Within TM, Ca3Pb6BiSb2 (C2/m, No. 12) is found to have an average DOS within approximately ±0.4 eV of the Fermi level of 0.517 states/eV per atom. Within BEEF-vdW, ordered Cd0.625Hg0.375Se0.5Te0.5 (R3m, No. 160) (remark: doubtful: it includes the strain energy of another functional's geometry) is found to have an E_f of -0.3 eV per atom. Within PBEsol, K4GaBr5 (I4, No. 79) (+2% (001) biaxial strain) is found to have a computed band-gap energy of 3.3 eV. Within PBEsol, SrZn2F6 (C2/m, No. 12) (+2.4% (001) biaxial strain) is found to have a frequency of the lowest Γ-point optical mode (negative values denote imaginary frequencies) of 76.84 cm-1, an average high-frequency dielectric constant of 2.270 and a zero-frequency electronic refractive index (directional average) of 1.507.